Formula, Case, Theory, Remark, Result
interstitial N in the subsurface of Si-terminated NbSi2(10-12), "1.0 N nm⁻², minimum-energy site for 2.15 Å ≤ depth ≤ 4.3 Å", rev-vdW-DF2, -, N height above the topmost atoms of the clean surface -4.41 Å; d_min(N–Si) 1.73 Å; d_min(N–Nb) 2.02 Å; AIM atomic charge q_N -2.05 e
interstitial N in the subsurface of Si-terminated IrSi(011), "b < a < c, N adlayer at 5.1 nm⁻² (4/cell), most weakly held adatom, most stable site in the 2.15–4.3 Å depth range, coadsorbed atoms left on the surface", rev-vdW-DF2, "the layer reconstructs the surface, and other reconstructions may be lower; a whole plane shifted sideways, so it may depend on the slab's size", N height above the topmost atoms of the clean surface -4.49 Å; d_min(N–Si) 1.73 Å; d_min(N–Ir) 2.06 Å; shortest distance from this nitrogen atom to another nitrogen atom of the layer 6.38 Å; AIM atomic charge q_N -1.31 e